DFT results

Crystal, Space group, Case, Theory, Result
Cd4RhCu, I422, -, PBEsol, density 9.303 g/cm³; mean distance to the nearest neighbour 2.706 Å; lattice constant a 6.409 Å; lattice constant c 5.355 Å; mean distance from the Cd site to its 15 nearest neighbours 3.159 Å
AlB4Ti, P6/mmm, 1 + 1 superlattice, r2SCAN, density 3.842 g/cm³; mean distance to the nearest neighbour 1.946 Å; lattice constant a 2.989 Å; lattice constant c 6.596 Å; mean distance from Ti to its 12 nearest neighbours 2.403 Å; mean distance from Al to its 12 nearest neighbours 2.371 Å
InGa3PSb3, Pmm2, -, r2SCAN, density 5.345 g/cm³; mean distance to the nearest neighbour 2.595 Å; lattice constant a 4.284 Å; lattice constant b 4.286 Å; lattice constant c 12.18 Å; mean distance from the Ga site to its 4 nearest neighbours 2.585 Å
ordered Zn0.75Cd0.25O, Pm-3m, -, r2SCAN, density 7.223 g/cm³; mean distance to the nearest neighbour 2.204 Å; lattice constant a 4.408 Å; mean distance from Zn to its 6 nearest neighbours 2.204 Å; mean distance from Cd to its 6 nearest neighbours 2.204 Å
NaPS, P21/m, -, r2SCAN, density 2.138 g/cm³; mean distance to the nearest neighbour 2.297 Å; lattice constant a 5.713 Å; lattice constant b 3.623 Å; β of the conventional cell 96.54 °; mean distance from the Na site to its 4 nearest neighbours 2.833 Å
SiTiZr, Ima2, -, r2SCAN, density 5.288 g/cm³; mean distance to the nearest neighbour 2.665 Å; lattice constant a 5.121 Å; lattice constant b 6.413 Å; lattice constant c 6.394 Å; mean distance from the Ti site to its 4 nearest neighbours 2.720 Å
Mo2In3Sb, Fmm2, -, r2SCAN, density 8.524 g/cm³; mean distance to the nearest neighbour 2.834 Å; lattice constant a 5.486 Å; lattice constant b 9.550 Å; lattice constant c 9.788 Å; mean distance from the In site to its 15 nearest neighbours 3.326 Å
Ga2Ru3Zn, P4/mmm, -, r2SCAN, density 10.44 g/cm³; mean distance to the nearest neighbour 2.581 Å; lattice constant a 2.996 Å; lattice constant c 9.000 Å; mean distance from the Ru site to its 8 nearest neighbours 2.596 Å
Lu2SSeH2, P-3m1, -, r2SCAN, density 8.639 g/cm³; mean distance to the nearest neighbour 2.367 Å; lattice constant a 3.692 Å; lattice constant c 7.540 Å; mean distance from the Lu site to its 3 nearest neighbours 2.132 Å
BeCd2Te4Zn, R3m, -, r2SCAN, density 5.541 g/cm³; mean distance to the nearest neighbour 2.645 Å; lattice constant a 4.387 Å; lattice constant c 43.68 Å; mean distance from the Te site to its first shell of neighbours 2.689 Å
I2KO6Rb, Pm, -, r2SCAN, density 4.318 g/cm³; mean distance to the nearest neighbour 2.059 Å; lattice constant a 4.487 Å; lattice constant b 6.335 Å; lattice constant c 6.418 Å; β of the conventional cell 90.82 °
Ca2Se3Sr, P-3m1, -, r2SCAN, density 4.035 g/cm³; mean distance to the nearest neighbour 3.010 Å; lattice constant a 4.281 Å; lattice constant c 10.49 Å; mean distance from the Se site to its 6 nearest neighbours 3.029 Å